Calculated properties

formula & space group & case & theory & remark & result \\
\hline
β-CaSiO₃ & P1̄, No. 2 & - & HSE06 & - & calculated energy band gap 6.65 eV \\
MnAl₃(202̄1) surface & P6̄m2, No. 187 & - & r²SCAN & - & E_surf 1.34 J/m² \\
Ba2MoO5 & Pnma & - & HSE06 & - & calculated minimum vertical gap between the valence and conduction bands 3.52 eV \\
ScHf₅N₄ & C2/m, No. 12 & - & r²SCAN & - & total magnetic moment per atom 0.00 μB per atom \\
MnSn₄ & I4/mmm, No. 139 & - & r²SCAN & - & average volume per atom 25.5 A^3/atom \\
Cu3AlSe4 & I-42m & (112) surface & r²SCAN & - & r²SCAN adsorption energy of O 1.24 eV; *OH adsorption energy ΔE from r2SCAN -0.56 eV; atomic oxygen adsorption energy minus OH adsorption energy from the r²SCAN meta-GGA 1.80 eV \\
Zr2CuAl5 & I4/mmm & - & r²SCAN & - & average volume per atom 16.6 A^3/atom \\
Zn₃Al₂Te₆ & C2, No. 5 & - & r²SCAN & - & volumetric mass density 5.09 g/cm^3; energy relative to the most stable decomposition products 11 meV/atom; cohesion energy 2.86 eV/atom \\
MgGa₂SiN₄(102) surface & I4̄2m, No. 121 & - & PBEsol & - & IP 5.20 eV \\
ordered In₀.₅Ga₀.₅O & R3̄m, No. 166 & - & HSE06 & - & E_f -1.49 eV/atom \\
ordered VTe₀.₅Se₁.₅ & Pm, No. 6 & - & r2SCAN+rVV10 & - & average volume per atom 21.9 A^3/atom \\
Fe₃Ir₂(001) surface & C2/m, No. 12 & - & r²SCAN & - & work function Φ 4.26 eV \\
Au₃InBi₂ & R3̄m, No. 166 & - & r2SCAN+rVV10 & - & E_f 0.03 eV/atom \\
Nb₆Zn₇(011̄5) surface & R3̄m, No. 166 & - & r²SCAN & - & work function Φ 3.96 eV \\
Sb₂Se₃ & P3̄m1, No. 164 & - & r2SCAN+rVV10 & - & exfoliation energy normalised by in-plane area 19.7 meV/Å²; exfoliation energy without dispersion correction 4.07 meV/Å² \\
ZrO₂ & Pca2₁, No. 29 & Zr-site Y & the study of a defect (r2SCAN, against HSE06's band edges, with one trapped carrier's self-interaction removed) & - & ΔHf of the defect at EF = E_VBM + Eg/2 in its most favorable growth limit -0.02 eV; formation energy of the defect on its preferred site (Fermi level at midgap, most favourable chemical potentials) -0.02 eV \\
Zn8CrTa15N32 & P1 & (1-11) surface & r²SCAN & may be polar & E_surf 1.70 J/m² \\
SrRh₂B₂ & Fddd, No. 70 & temperature: 1600 & PET-MAD, by classical dynamics at 300 K & - & αL(300 K) from MD with a universal MLIP 8.7 ×10⁻⁶ K⁻¹ \\
Rb₂In₄O₇ & P3̄1m, No. 162 & - & HSE06 & - & calculated energy band gap 3.03 eV \\
Zn₂SiSe₄ & I4̄, No. 82 & neutral Se-site vacancy, under selenium-rich conditions & HSE06 & - & formation energy E_f 2.84 eV \\
Mo2RuB2 & P4/mbm & - & r²SCAN & - & total magnetic moment per atom 0.26 μB per atom \\
chalcopyrite LiGaTe₂(110) surface & - & - & HSE06, as a correction to r2SCAN+rVV10 & about 0.3 eV less on a face of like energy & ionization energy (HSE06) 5.89 eV; hybrid-functional (HSE06) electron affinity at the most stable facet 3.39 eV \\
Hf₃Zn₂Ga₁₀Al & P4mm, No. 99 & - & r2SCAN+rVV10 & - & E_f -0.26 eV/atom \\
AgRhS2 & R3m & - & r2SCAN+D4 & - & K0 104 GPa \\
CaPd₃P₁₆F₄₈ & R3m, No. 160 & - & r2SCAN+rVV10 & the magnetic order is undecided & largest atomic magnetic moment 0.22 μB; saturation magnetisation μ_0M_s 0.02 T \\
Hf₂Te(001) surface & C2/m, No. 12 & - & RPBE & - & H adsorption energy (RPBE) -0.55 eV; OH adsorption energy (RPBE) -1.59 eV; H adsorption energy minus OH adsorption energy (RPBE) 1.04 eV \\
Sr₂Ti₃Nb₄O₁₈ & P2₁/c, No. 14 & - & r²SCAN & - & E_f -3.16 eV/atom \\
Pd₈Al & I4/mmm, No. 139 & - & r²SCAN & - & volumetric mass density 11.02 g/cm^3; energy relative to the most stable decomposition products 7 meV/atom; cohesion energy 4.35 eV/atom; DOS at the Fermi level 1.16 per eV per atom \\
Ba₂PrSbO₆ & R3̄, No. 148 & - & the study of doping limits (r2SCAN, against HSE06's band edges) & - & n-type doping limit below the CBM 1.67 eV; p-type pinning level E_pin − E_VBM 1.05 eV \\
AgHg2GaS4 & I-42m & (001) surface & r2SCAN+rVV10 & - & IP 5.70 eV \\
Sr24SnNb15O64 & R3m & - & r²SCAN & - & average volume per atom 15.7 A^3/atom \\
ordered MgTe₀.₅S₀.₅(102) surface & I4̄2d, No. 122 & - & r2SCAN+rVV10 & - & IP 6.02 eV \\